1. chlorinated rutile TiO2(110), with 2.6 terminal Cl and 2.6 bridging Cl per nm², surface Ti atom (bonded to 5 O, and to O of the adsorbate; 2.6 Å below the adsorbate-free surface's top heavy atom) beside intact adsorbed MeOH, coverage 0.87 × 10¹⁴ cm⁻²: PBEsol ΔSCF on r2SCAN+rVV10 geometries (remark: its lab check passed, but had no case like this; its calibration, in a metal, may not carry over; less sure, as electrons probably drifted into a level that the hole pulls down; less sure for a transition metal in a compound) binding energy E_b of the titanium 2p3/2 level with respect to the vacuum level of the surface without adsorbates (calibrated to one measured line) 463.89 eV